DFT results

compound	symmetry	case	method	remark	result	lab value
monoclinic Rb2Na4Ag2SO3	Pm	-	DFT-PBEsol	-	mean electronic relative permittivity 3.714; long-wavelength refractive index (mean over directions) 1.927	-
orthorhombic Sr2HfTe4	Pbam	-	DFT-r2SCAN	doubtful	mean electronic relative permittivity 7.823; long-wavelength refractive index (mean over directions) 2.797	-
BeZn3SeS3	Pmm2	-	DFT-PBEsol	-	mean electronic relative permittivity 6.163; long-wavelength refractive index (mean over directions) 2.483	-
rhombohedral rubidium dibromoiodide	R-3m	-	DFT-PBEsol	-	mean electronic relative permittivity 3.951; long-wavelength refractive index (mean over directions) 1.988; birefringence (extraordinary less ordinary index) 0.641	-
cubic BaSrCdMoO6	F-43m	-	LDA+U	-	mean electronic relative permittivity 5.041; long-wavelength refractive index (mean over directions) 2.245; birefringence (extraordinary less ordinary index) 0.000	-
orthorhombic Sr2Mg3O5	Immm	[001] axis strained by +1.6%, remaining dimensions unchanged	r²SCAN+D3(BJ)-ATM	-	mean electronic relative permittivity 3.440; long-wavelength refractive index (mean over directions) 1.855	-
hexagonal cesium dichloroiodide	P6_3/mmc	at the lattice parameters of RbICl2	r²SCAN+D4	-	mean electronic relative permittivity 2.556; long-wavelength refractive index (mean over directions) 1.599; birefringence (extraordinary less ordinary index) 0.399	unstrained CsICl2 (R-3m): refractive index 2.15 (at 589 nm, along c)
orthorhombic Fr2S3	Cmc2_1	-	DFT-PBEsol	-	mean electronic relative permittivity 4.256; long-wavelength refractive index (mean over directions) 2.063	-
monoclinic SnPbGeTe3	Cc	-	DFT-r2SCAN	doubtful	mean electronic relative permittivity 24.27; long-wavelength refractive index (mean over directions) 4.927	-
Ra4SO3	C2/m	-	DFT-r2SCAN	-	mean electronic relative permittivity 4.235; long-wavelength refractive index (mean over directions) 2.058	-
Li3NbO4	I4/mmm	at 3 GPa	DFT-PBEsol	doubtful	mean electronic relative permittivity 4.967; long-wavelength refractive index (mean over directions) 2.229	-
tetragonal CsRbCa2Bi2	P4mm	-	BLYP	doubtful	mean electronic relative permittivity 6.889; long-wavelength refractive index (mean over directions) 2.625	-
Zn3CdO2SeS	P1	-	DFT-PBEsol	doubtful	mean electronic relative permittivity 7.103; long-wavelength refractive index (mean over directions) 2.665	-
BeZn3Te3S	Cm	-	DFT-r2SCAN	-	mean electronic relative permittivity 7.178; long-wavelength refractive index (mean over directions) 2.679	-
tetragonal CsRbGeBr2Cl2	I4mm	-	DFT-PBEsol	doubtful	mean electronic relative permittivity 5.209; long-wavelength refractive index (mean over directions) 2.282	-
triclinic ordered PtI0.75Br1.25	P1	-	DFT-PBEsol	doubtful	mean electronic relative permittivity 9.369; long-wavelength refractive index (mean over directions) 3.061	-
orthorhombic CsRbLi4AsP	Pmm2	-	DFT-PBEsol	doubtful	mean electronic relative permittivity 6.212; long-wavelength refractive index (mean over directions) 2.492	-
monoclinic SrSn2Br5Cl	Cm	at the lattice parameters of SrPb2Br5Cl	DFT-PBEsol	-	mean electronic relative permittivity 4.503; long-wavelength refractive index (mean over directions) 2.122	-
rhombohedral ordered Mg0.4Zn0.6O	R3m	-	DFT-PBEsol	doubtful	mean electronic relative permittivity 4.151; long-wavelength refractive index (mean over directions) 2.037	-
triclinic Cu2Al2S2TeSe	P1	-	DFT-PBEsol	doubtful	mean electronic relative permittivity 8.255; long-wavelength refractive index (mean over directions) 2.873	-
tetragonal Li2CaZnSb2	P-4m2	-	DFT-PBEsol	doubtful	mean electronic relative permittivity 12.07; mean lattice thermal conductivity at 300 K 1.373 W/(m K); lattice thermal conductivity across the c axis at 300 K 1.518 W/(m K); lattice thermal conductivity along the c axis at 300 K 1.083 W/(m K); mean lattice thermal conductivity at 300 K with a single isotope of each element 1.391 W/(m K); long-wavelength refractive index (mean over directions) 3.474	-
monoclinic MgHgZn2Te4	Cm	-	DFT-PBEsol	doubtful	mean electronic relative permittivity 9.225; long-wavelength refractive index (mean over directions) 3.037	-
monoclinic Mg3PCl3	Pm	-	PBEsol+D3(BJ)	-	mean electronic relative permittivity 3.419; long-wavelength refractive index (mean over directions) 1.849	-
cubic FrCsTiCl6	F-43m	-	r²SCAN+D3(BJ)	-	mean electronic relative permittivity 3.110; long-wavelength refractive index (mean over directions) 1.764; birefringence (extraordinary less ordinary index) 0.000	-
K2HfF4Cl2	C2/m	-	DFT-r2SCAN	-	mean electronic relative permittivity 2.312; long-wavelength refractive index (mean over directions) 1.520	-
NaYAs2O7	C2	-	r²SCAN+D3(BJ)-ATM	-	mean electronic relative permittivity 2.896; long-wavelength refractive index (mean over directions) 1.702	-
monoclinic BeMg3Te3S	Cm	-	DFT-PBEsol	-	mean electronic relative permittivity 5.796; long-wavelength refractive index (mean over directions) 2.408	-
monoclinic CaBiF5	C2/c	-	DFT-PBEsol	-	mean electronic relative permittivity 3.078; long-wavelength refractive index (mean over directions) 1.754	-
monoclinic CsLi2Cl2I	P2_1/m	-	DFT-r2SCAN	-	mean electronic relative permittivity 2.568; long-wavelength refractive index (mean over directions) 1.603	-
orthorhombic BeZnTe2	Pmn2_1	-	DFT-PBEsol	-	mean electronic relative permittivity 8.262; long-wavelength refractive index (mean over directions) 2.874	-
triclinic Sc4La3BiO12	P1	(001)-plane biaxial strain: +2%	r²SCAN+D3(BJ)-ATM	-	mean electronic relative permittivity 4.803; long-wavelength refractive index (mean over directions) 2.192	-
monoclinic MgZnCd2Te4	Cm	(010)-plane biaxial strain: -3%	DFT-PBEsol	doubtful	mean electronic relative permittivity 7.996; long-wavelength refractive index (mean over directions) 2.828	-